Computed values

MgLaSn (space group P4/nmm), neutral Mg-on-Sn antisite, 24-atom cell, from the pure elements by r²SCAN → formation energy 2.14 eV
InGa7Sb8 (space group Pmm2), point defect Si_Ga (site 1 of 5), 1 in 14 by r²SCAN → lattice constant a 4.389 Å, lattice constant b 8.788 Å, lattice constant c 12.35 Å, mean distance from the doped site to its 4 nearest neighbours 2.663 Å, change in volume per atom 0.639 %
IrPd7 (space group Fm-3m), neutral point defect Ir_Pd (next to 12 Pd), 32-atom cell by HSE06 → density of states within about 0.4 eV of the Fermi level 1.039 states/eV per atom
GaAl7P4As4 (space group P1), neutral point defect As_P (site 3 of 4), 32-atom cell by r²SCAN → mean outward shift of the defect site's first shell of neighbours 0.056 Å, largest shift of a host atom 0.061 Å
Ti2TaW2Mo4 (space group C2/m), (1 0 0) slab, 12.7 Å film by HSE12s → work function 4.23 eV
V8W (space group I4/mmm), (1 0 0) slab, 8.9 Å film by SG4 → density of states within about 0.2 eV of the Fermi level 1.233 states/eV per atom
Ca5Ga2Al (space group Fmmm), neutral Ca vacancy (14-fold site), 32-atom cell by r2SCAN+SOC → density of states within about 0.4 eV of the Fermi level 0.730 states/eV per atom
Y4CNS2 (space group P-3m1) by r²SCAN → lattice constant a 3.661 Å, lattice constant c 12.77 Å
In2Te2S3 (space group C2/m) by PET-MAD-S 1.6+D3(BJ) (machine-learned potential) (remark: doubtful: the cell and its end members may not have kept one structure) → energy of mixing from In2Te5 and In2S5 in the C2/m structure -17.72 meV/atom
Ba5As2 (space group P-1), neutral point defect V_Ba (3-fold site), 28-atom cell by LDA → density of states within about 0.4 eV of the Fermi level 0.847 states/eV per atom
VBr2 (space group P-3m1), neutral point defect Br_i, 27-atom cell, V-rich by rVV10 (remark: not the ground state) → formation energy 3.20 eV
CaCu3Si3GeO12 (space group R-3) by HSE06 → formation energy -1.98 eV/atom